DFT results

Compound; Symmetry; Case; Functional; Remark; Surface energy [J m⁻²]
SnBe₂GeP₄(211) surface; I4̄, no. 82; -; r2SCAN meta-GGA; may be polar; 1.16
BaCd2O3; Immm; (001) surface; r2SCAN meta-GGA; -; 0.82